Simulation summary

| Compound | Space group | Case | Functional | Remark | Cell spin magnetic moment [Bohr magnetons] | Maximum site-projected spin moment [Bohr magnetons] |
|---|---|---|---|---|---|---|
| HP2-SiS<sub>2</sub> | - | rhenium dopant on a silicon site (ReSi) (site 3 of 3), on 1 of 12 sublattice sites | r2SCAN+D3(BJ) | - | 1 | 0.529 |
| YScO2 | R-3m | Bi substituting for Sc, 1 in 7 | DFT (PBEsol) | doubtful | 0.215 | 0.013 |
| BaTiNiP2 | I-4m2 | neutral Ni-on-Ti antisite, 25-atom cell | OFR2 | doubtful: the moment doesn't fit the electron count, so bands are partly filled on this k-mesh | 1.633 | 0.348 |
| Li<sub>9</sub>NS<sub>3</sub> | Pm-3m | cadmium dopant on a lithium site (CdLi) (8-fold site), on 1 of 36 sublattice sites | DFT (PBEsol) | - | 1 | 0.100 |
| WMo<sub>3</sub>Se<sub>6</sub>Te<sub>2</sub> | P-6m2 | phosphorus dopant on a tellurium site (PTe), on 1 of 6 sublattice sites | r2SCAN+D3(BJ) | doubtful: the moment doesn't fit the electron count, so bands are partly filled on this k-mesh | 0.873 | 0.131 |
| KLaTi<sub>2</sub>O<sub>6</sub> | Imm2 | neutral vacancy on the lanthanum sublattice (VLa), supercell size: 40 atoms | r2SCAN meta-GGA | - | 3 | 0.210 |
| Na<sub>2</sub>LaSbTe<sub>4</sub> | P2/m | bismuth dopant on a tellurium site (BiTe) (next to 1 La, 3 Na and 2 Sb), on 1 of 16 sublattice sites | DFT (PBEsol) | doubtful: the moment doesn't fit the electron count, so bands are partly filled on this k-mesh | 0.832 | 0.219 |
| Ba<sub>2</sub>Mg<sub>2</sub>Sb<sub>2</sub>O | P6<sub>3</sub>/mmc | neutral vacancy on the barium sublattice (VBa) (3-fold site), supercell size: 42 atoms | DFT (PBEsol) | doubtful: the moment doesn't fit the electron count, so bands are partly filled on this k-mesh | 0.881 | 0.037 |
| β-GaS | P6<sub>3</sub>/mmc | tantalum dopant on a gallium site (TaGa), on 1 of 16 sublattice sites | MGGAC | - | 2.016 | 1.141 |
| MgCrO4 | C2/m | neutral O vacancy (site 2 of 5), 24-atom cell | TM | - | 1.996 | 1.820 |
| Ba3V2O8 | R-3m | Te substituting for V, 25% Te | SOGGA | doubtful | 0.200 | 0.047 |
| BaCuP2O7 | P-1 | K substituting for Ba, 1 in 4 | r2SCAN+D4 | - | 3 | 0.620 |
| Cs<sub>2</sub>PbCl<sub>6</sub> | P-3 | neutral vacancy on the cesium sublattice (VCs), supercell size: 27 atoms | PBEsol+D3 | - | 0.993 | 0.094 |
| Ni<sub>2</sub>V<sub>2</sub>O<sub>7</sub> | C2/m | sulfur dopant on an oxygen site (S<sub>O</sub>) (2-fold site), on 1 of 21 sublattice sites | r2SCAN meta-GGA | - | 12 | 1.679 |
| Ba<sub>3</sub>NF<sub>3</sub> | P2<sub>1</sub>/m | selenium dopant on a nitrogen site (SeN), on 1 of 4 sublattice sites | r2SCAN meta-GGA | - | 1 | 0.028 |
| chalcopyrite CuGaS<sub>2</sub> | I-42d | bismuth dopant on a sulfur site (BiS), on 1 of 16 sublattice sites | DFT (PBEsol) | doubtful | 0.103 | 0.019 |